Computed values

B₃N₂P (I-4m2, #119) by r2SCAN meta-GGA => mean electron effective mass 0.43 electron masses
Cs₂PbCl₂At₂ (I4/mmm, #139) by BEEF-vdW (remark: without LO-TO splitting) => highest zone-center phonon frequency 99 cm⁻¹
AuNiTe2 (R-3m), on the lattice of AgNiTe2 by r2SCAN+rVV10 => density of states within about 0.2 eV of the Fermi level 0.604 states/eV per atom, mean Fermi velocity 6.700 10⁵ m/s
NiAu₂ (I4/mmm, #139) by AM05 => volume 14.7 Å³ per atom
CdPbF₆ (R-3, #148) by r2SCAN meta-GGA => static dielectric constant 7.0
HfSH2 (R-3m) by r2SCAN+D3(BJ) => lowest optical phonon at the zone centre (negative if imaginary) 47.54 cm⁻¹
Pb₂ClF₅ (I4mm, #107) by GW (G0W0 from r2SCAN) => calculated band gap 3.90 eV
BaMgAu₂Si₂ (P-3m1, #164) by MACE-MPA-0 (machine-learned potential) => lowest optical phonon at the zone centre (negative if imaginary) 52.76 cm⁻¹